the gas-phase dissociative electron attachment e⁻ + InHMe → InMe + H⁻ / PBE0-D3(BJ)//ωB97X-D3(BJ) (remark: not checked against measurements) / thermochemical threshold energy at 0 K 0.79 eV
TiSi (#62), V_Ti–B complex, 3 Si and 6 Ti around the B atom, Si of the host moved out of lattice position / r2SCAN meta-GGA / vibrational energy ħω of B in the fixed host (lowest of three modes) 47 meV / vibrational energy ħω of B in the fixed host (middle of three modes) 60 meV / vibrational energy ħω of B in the fixed host (highest of three modes) 76 meV
diamond cubic Si (#227), Au substitutional next to a N substitutional (Au_Si–N_Si), charge 0, spin 1, about C3v symmetry, nucleus: Au with 3 Si at 2.41 Å, part of the defect and with the most spin / r2SCAN on HSE06 geometries (remark: the ground state is unsure) / net spin on the atom (in its Voronoi cell) 0.371 electrons
isolated slab with 8 metal-atom layers built from bulk ferroelectric Pca21 Hf0.5Zr0.5O2 in the (101) orientation, polar axis c, Hf and Zr in alternate planes, with 1 × (O²⁻ added on the positive face and O²⁻ taken off on the negative face) per 37 Å² cell / HSE06 on r2SCAN+rVV10 geometries (remark: this method missed its lab check; it may have no barrier to the lower form; only metastable; the k-mesh can miss a band edge) / ionisation energy (from the bulk band edge, polarization's positive face) 8.31 eV / ionisation energy (from the bulk band edge, polarization's negative face) 5.64 eV